Simulation summary

Within DFT-HSE06, V(Ga)–Te(As) in GaAs (charge -1, spin 1/2, about Cs symmetry, nucleus: As with 3 Ga at 2.45 Å, with the most spin) (remark: sensitive to the k-mesh; the isotropic part lacks core polarization; in a test radical the isotropic part was over 25% off the all-electron value) is found to have an isotropic part of the ⁷⁵As hyperfine interaction of 361 MHz and a ⁷⁵As anisotropic HFCC (A∥ − A_iso)/2 of 161 MHz.